{"formula": "K2HfH4F2", "sg": "Amm2", "xc": "HSE", "remark": "doubtful: it includes the strain energy of another functional's geometry", "ΔE_mix vs. P-62m K2HfH6 and P-62m K2HfF6 [meV atom⁻¹]": -2.837}
{"formula": "F4H2HfK2", "sg": "Amm2", "xc": "SevenNet-l3i5 (machine-learned potential)", "remark": "doubtful: the cell and its end members may not have kept one structure", "ΔE_mix vs. P-62m K2HfH6 and P-62m K2HfF6 [meV atom⁻¹]": 18.72}